Simulation summary

At the r²SCAN level, HfZrTiN$_3$ (#12) (+1% biaxial strain in the (001) plane) shows a longest distance from Zr to its first shell of neighbours of 2.296 Å and a strain normal to the (001) plane of -0.758 %.
At the GGA-PBE level, polar orthorhombic zirconium oxide (+1.5% uniaxial strain along [010]) shows a longest distance from Zr to its first shell of neighbours of 2.299 Å and a mean transverse strain of -0.414 %.